## zinc-blende cadmium telluride, gallium–arsenic complex (Ga_{Cd}–As_{Te})
HSE06 hybrid DFT results
remark: shallow levels aren't counted
energetically favoured charge state throughout the gap: 0 e

## BaCa(CO3)2 (P321), Ca on Ba's site
r2SCAN with HSE06 band edges results
remark: further charges may be stable
ε(+/0) − Ev: 1.11 eV
Ec − ε(+/0): 4.99 eV